First-principles data

| compound | space group | system | method | remark | axial ¹⁸³W hyperfine coupling b (A∥ = a + 2b) [MHz] |
|---|---|---|---|---|---|
| hafnium zirconate | Pc, No. 7 | W-La pair (W_Hf–La_Zr), polar orthorhombic phase, Hf and Zr in alternate (001) planes, charge -2, spin 3/2, about C1 symmetry, nucleus: W with 6 O at 2.05 to 2.21 Å, part of the defect and with the most spin | HSE06 | transition-metal guests' couplings missed their lab check; the orbital term is left out, and may be large; the isotropic part lacks core polarization; in a test radical the isotropic part was over 25% off the all-electron value | -2.99 |
| monoclinic hafnium(IV) oxide | P21/c, No. 14 | W-Ba pair (W_Hf–Ba_Hf), charge -1, spin 1/2, about C1 symmetry, nucleus: W with 6 O at 1.76 to 2.11 Å, part of the defect and with the most spin | DD-PBE0 on HSE06 geometries | transition-metal guests' couplings missed their lab check; the orbital term is left out, and may be large; the isotropic part lacks core polarization | -37.8 |